First-principles data

Formula  Space group  Case  Method  Remark  Result  lab value
RbPbI2Br  P4/mmm  at 1 GPa  DFT-PBE  -  volume 46.3 Å³/atom  -
Al₂GaBN₄  P6̄m2, no. 187  at a pressure of 3 GPa  MACE-MPA-0+D3(BJ) (machine-learned potential)  -  volume 10.4 Å³/atom  -
YInScN₃  P3̄m1, no. 164  -  DFT-HSE06  -  calculated band gap 1.61 eV  -
B4Sb3P  P-43m  -  DFT (LDA)  doubtful: it includes the strain energy of another functional's geometry  formation energy 0.24 eV/atom  -
SrCdS2O8  Amm2  -  PBEsol+D3(BJ)  -  electron effective mass 0.49 m_e  -
ReMo  P3m1, no. 156  -  DFT-PBE  -  lattice constant a 2.775 Å; lattice constant c 9.274 Å; density 15.15 g/cm³; mean distance to the nearest neighbour 2.743 Å; shortest distance from Mo to its first shell of neighbours 2.775 Å; longest distance from Mo to its first shell of neighbours 2.907 Å  -
BaO6BrCl  Cc  +0.8% biaxial strain in the (010) plane  DFT-PBEsol  -  lattice constant a 12.20 Å; lattice constant b 7.971 Å; lattice constant c 8.474 Å; density 3.631 g/cm³; mean distance to the nearest neighbour 1.717 Å; shortest distance from Ba to its first shell of neighbours 2.743 Å  -
wurtzite MnO  P63mc  spins ferromagnetic  DFT-PBE  -  density of states within about 0.4 eV of the Fermi level 0.188 states/eV per atom; spin polarisation near the Fermi level 18.63 %; largest spin moment on one atom 4.082 μB  MnO (Fm-3m): ordered moment 4.58 μB (for Mn)
Mo₂AlKO₈  P3̄m1, no. 164  -  DFT-PBE  -  calculated smallest direct gap 3.891 eV  -
MoNb₃N₄  Pm3̄m, no. 221  -  MACE-MPA-0 (machine-learned potential)  -  lowest optical phonon at the zone centre (negative if imaginary) -214.7 cm⁻¹  -
NbS₂  -  two-dimensional structure  DFT-PBEsol  -  lowest optical phonon at the zone centre (negative if imaginary) 216.0 cm⁻¹  -
TiNbSr₂O₆  I4/m, no. 87  -  DFT-r2SCAN  -  formation energy -3.30 eV/atom  -